First-principles data

We ran HSE06 on Cs2Pd (space group P63/mmc) and found that its calculated E$_{g}$ (direct) is 1.52 eV.

When Ag5F3 (space group R32) is calculated with HSE06, the calculated E$_{g}$ (direct) is 2.75 eV, the density is 6.33 g cm⁻³ and the formation energy with respect to competing phases is 55 meV/atom.

When LiMoF$_{4}$ (space group P2/c) is calculated with HSE06, the calculated E$_{g}$ (direct) is 4.33 eV and the density is 4.20 g cm⁻³.

When InAlSe2 (space group P-6m2) is calculated with HSE06, the calculated E$_{g}$ (direct) is 2.01 eV.

We ran HSE06 on vacancy-ordered double perovskite Cs$_{2}$TeCl$_{6}$ and found that its calculated E$_{g}$ (direct) is 3.52 eV.

We ran r2SCAN+U on LiCrF$_{4}$ (space group P3) and found that its calculated E$_{g}$ (direct) is 3.45 eV.

When CsInS2 (space group R-3m) is calculated with HSE06, the calculated E$_{g}$ (direct) is 3.12 eV.

When Cs$_{2}$NaBi (space group P6$_{3}$/mmc) is calculated with HSEsol, the calculated E$_{g}$ (direct) is 0.61 eV, the density is 4.50 g cm⁻³ and the formation energy with respect to competing phases is -17 meV/atom.

When Tl2Ba2O3 (space group R-3m) is calculated with HSE06, the calculated E$_{g}$ (direct) is 2.92 eV.

When NaCaYF$_{6}$ (space group Imm2) is calculated with HSE06, the calculated E$_{g}$ (direct) is 9.28 eV.

We ran r2SCAN+U on Li2Mn(SO4)F2 (space group P-1) and found that its calculated E$_{g}$ (direct) is 5.08 eV.

When zircon-type ScAsO4 (space group I41/amd) is calculated with r2SCAN+rVV10, the calculated E$_{g}$ (direct) is 4.71 eV.

When CsAuAs (space group Cmce) is calculated with HSE06, the calculated E$_{g}$ (direct) is 1.86 eV.

We ran HSE06 on Ca2PbMoO6 (space group Cmcm) and found that its calculated E$_{g}$ (direct) is 2.92 eV.

When monoclinic AgO is calculated with HSE06, the calculated E$_{g}$ (direct) is 1.09 eV.

When LuOCl (space group Pmmn) is calculated with HSE06, the calculated E$_{g}$ (direct) is 6.65 eV.